DFT results

## uncovered amorphous HfO2 surface, etch step SOCl2(g) → Cl (on 1 Hf) + SOCl (on 1 Hf and 1 O), with the surface's O-Hf formed, and Hf-O parted (SOCl2 breaking its S-Cl bond), A = 1.19 nm² per surface cell
HSE06-D3(BJ)//r²SCAN+rVV10 results
remark: not checked against measurements; one patch of a glass that a learned potential made
energy barrier from the adsorbed state: 0.39 eV
energy of the transition state relative to the isolated reactants: -1.08 eV
backward reaction barrier: 1.96 eV